Calculated properties

adsorbed MoOCl2 on Mo(110); r2SCAN+rVV10//rev-vdW-DF2 (remark: the same calculation in rev-vdW-DF2 missed its lab check on binding energies; some starts fell apart, so it may be short-lived); adsorption free energy in the harmonic approximation at 200 °C and 10 Pa: -3.77 eV; adsorption free energy in the harmonic approximation at 300 °C and 10 Pa: -3.48 eV; adsorption free energy in the harmonic approximation at 400 °C and 10 Pa: -3.19 eV